DFT (r2SCAN) predicts that a freestanding 0.68-nm-thick (11-20)-oriented thin film of Ru (space group P6₃/mmc) (5 atomic layers) (remark: not checked against measurements; magnetic here, unlike the bulk, perhaps spuriously) has an excess energy over the bulk crystal (0 K) of 0.880 eV/atom and an excess energy per nominal surface area (0 K) of 3.52 J/m².

transition-state theory on rev-vdW-DF2//r2SCAN+rVV10 gives the reaction MoO2Cl2 → MoO2Cl2* (between the inhibitors) at a full inhibitor layer of ethanethiol (bound by EtSH → C2H5S* + ½ H2; 5.9 per nm²), less one molecule per cell, on clean molybdenum (110) surface (1.54 nm² cell, gas at 10 Pa) (remark: not checked against measurements; from a constrained structure, not a true saddle; the adsorbed precursor is ionized, so this holds only at about one per cell; the top may be a constrained point on the way into the layer; with estimated vibrations) a log10 of the rate constant of the reaction from the adsorbed state in s⁻¹ (400 °C) of 11.2.

ωB97M(2)//PBE0-D3(BJ) gives the gas-phase reaction In(OtBu)3 + NH3 → In(NH2)(OtBu)2 + tBuOH (remark: not checked against measurements; the saddle lies below the separated products; the reactants first form a complex; the barrier from the reactants' complex may be much higher) an activation enthalpy at 298 K (one step, from separated reactants) of -33.9 kJ/mol.

ωB97M-V//r2SCAN+rVV10 predicts that freestanding monolayer h-BN with adsorbed H₂ (coverage 0.74 per nm², intact) (remark: not checked against measurements) has an adsorption energy (negative if bound) of -0.05 eV.